Calculated properties

Within TASK, missing O atom with N added, near the boundary of amorphous Al<sub>2</sub>O<sub>3</sub> on amorphous InGaZnO<sub>4</sub> (a-InGaZnO<sub>4</sub> side of interface 1, d = 1.5 Å) (remark: one site in one model; the glass itself may hold the carrier; the passivant doesn't stay bonded at the defect; the defect moves or rebonds away from this site; its depth differs with its charge; the same calculation in HSE06 missed its lab check) is found to have a trap energy E<sub>T</sub> − E<sub>V</sub> for the +4/+2 transition, with respect to the a-InGaZnO<sub>4</sub> valence band of 0.80 eV. near-interface oxygen vacancy in a-SiO<sub>2</sub>/a-InGaZnO<sub>4</sub> (a-InGaZnO<sub>4</sub> side of interface 2, d = 2.2 Å) was studied in HSE06 (remark: one site in one model; one charge is only metastable; the glass itself may hold the carrier; the defect moves or rebonds away from this site; an unsure charge correction; a lower structure may be missing; this method missed its lab check), where its trap energy E<sub>T</sub> − E<sub>V</sub> for the +2/+1 transition, with respect to the a-InGaZnO<sub>4</sub> valence band equals 3.43 eV and its trap energy E<sub>T</sub> − E<sub>V</sub> for the +2/0 transition, with respect to the a-InGaZnO<sub>4</sub> valence band equals 2.77 eV. near-interface oxygen vacancy in a-HfO<sub>2</sub>/a-InGaZnO<sub>4</sub> (interface 1, depth 1.4 Å into a-InGaZnO<sub>4</sub>, CN(Ga) = 1, CN(Zn) = 2) was studied in r2SCAN (remark: one site in one model; one charge is only metastable; includes a wider rearrangement of the stack; the carrier is trapped on other atoms nearby; not converged with the cell's size; a lower structure may be missing; the same calculation in HSE06 missed its lab check), where its trap energy E<sub>T</sub> − E<sub>V</sub> for the +2/+1 transition, with respect to the a-InGaZnO<sub>4</sub> valence band equals 4.11 eV.